First-principles data

Calculations on SnFeNa$_2$Se$_4$ (I-4) with r2SCAN (remark: not the ground state) yield a highest spin magnetic moment among all atomic sites of 3.362 μ_B.
Calculations on Pb$_6$SSe$_4$Te (P3m1) ((0001) plane strained biaxially by -2.4%) with HSE06 yield a volume of 28.9 Å^3/atom.
Calculations on V$_2$Li$_2$SeTe$_3$ (P3m1) (at 4 gigapascals) with r2SCAN yield a computed lowest direct band-gap energy E$_{dir}$ of 0.217 eV.
Calculations on Zr$_3$Cd$_2$O$_8$ (C2/m) ((010) plane strained biaxially by +1.5%) with HSE06 yield a volume of 14.5 Å^3/atom.
With LDA, we obtain for NiMn$_2$Si (I4/mmm) a lowest zone-center optical phonon frequency (negative if imaginary) of 113.3 1/cm.
With r2SCAN, we obtain for CoAuNa$_2$O$_4$ (Pm) a highest spin magnetic moment among all atomic sites of 1.600 μ_B.
With B1WC, we obtain for InB$_3$N$_4$ (Amm2) ((010) plane strained biaxially by +0.75%) a computed lowest direct band-gap energy E$_{dir}$ of 2.118 eV.
With PBEsol, we obtain for chalcopyrite ZnSnP2 (I-42d) (+2% biaxial strain in the (110) plane) an E$_{strain}$ of 8.025 meV/atom and an average in-plane stress (tensile positive) of 2.920 GPa.
With PBEsol, we obtain for copper indium selenide (R-3m) a lattice parameter a of 3.829 Å, a c of 18.55 Å, a calculated density of 7.112 g cm⁻³ and a mean nearest-neighbour distance of 2.650 Å. Experiment gives CuInSe2 (tetragonal, I-42d) a density of 5.78 g/cm³.
Calculations on Pt$_3$ScGe (P4mm) with HSE06 yield a c$_{33}$ of 229.2 GPa, a c$_{44}$ of 29.02 GPa, a polycrystalline Poisson's ratio ν (Hill average) of 0.335, a longitudinal wave velocity of the polycrystalline aggregate of 3.974 km/s, a transverse elastic wave velocity in the polycrystal of 1.979 km/s and a θ$_D$ from elastic constants of 251.9 K.
With BEEF-vdW, we obtain for SnAuRhSc (I-4m2) (remark: doubtful: it relaxed to a cell whose proportions differ from the given one's by over 8%) a volume of 18.6 Å^3/atom.
With HSE06, we obtain for Nb$_7$Ge (Pm-3) a DOS near E$_F$ (about ±0.2 eV) of 0.666 states/eV per atom, a Hill shear modulus of 76.96 GPa, a polycrystalline Young's modulus (Hill) of 202.7 GPa, a c$_{11}$ of 285.3 GPa, a c$_{12}$ of 133.8 GPa and a c$_{44}$ of 77.81 GPa.
Calculations on Al$_4$FeMn$_3$ (P4/mmm) with PBEsol+SOC yield a DOS near E$_F$ (about ±0.2 eV) of 0.747 states/eV per atom, a highest spin magnetic moment among all atomic sites of 2.016 μ_B and a maximum absolute site-resolved orbital moment m$_{orb}$ of 0.049 μ_B.
Calculations on C10H10Br4N2Zn (P21/c) (on the lattice of C10H10Cl4N2Zn) with HSE06+D3(BJ) yield a computed band gap of 2.91 eV.
With LDA, we obtain for a two-dimensional crystal of ordered GeSe$_{0.5}$Te$_{0.5}$ (-0.75% equibiaxial in-plane strain) a computed lowest direct band-gap energy E$_{dir}$ of 0.624 eV.
With r2SCAN, we obtain for InPS$_3$ (Immm) (remark: doubtful) a harmonic mean of the directional hole effective masses of 0.882 m₀.